Simulation summary

TiCoBi (F-43m) by r2SCAN -> relative energy of the PbFCl-type form 142 meV per atom